Simulation summary

According to r2SCAN, against HSE06's band edges, Li on Zn's site in ZnWO4 (space group P2/c) has an acceptor CTL w.r.t. VBM of 0.65 eV and a depth of the defect's deepest level from the nearer band edge of 0.65 eV.
According to r2SCAN, against HSE06's band edges, lithium incorporated on the mercury sublattice in Mg3HgS4 (space group P-43m) has an acceptor CTL w.r.t. VBM of 0.86 eV, a depth of the defect's deepest level from the nearer band edge of 0.86 eV, a photon energy ħω_max at the maximum of the defect emission band of 1.31 eV and a classical capture barrier of 0.53 eV.
At the a hydrogen-like model (on r2SCAN's band mass) level, Al on Si's site in CdZnSi2As4 (space group I-4) (remark: a hydrogen-like estimate) shows an acceptor CTL w.r.t. VBM of 0.03 eV and a depth of the defect's deepest level from the nearer band edge of 0.03 eV.
According to r2SCAN, against HSE06's band edges, germanium incorporated on the phosphorus sublattice in beta-ZnP2 has an acceptor CTL w.r.t. VBM of 0.97 eV and a depth of the defect's deepest level from the nearer band edge of 0.47 eV.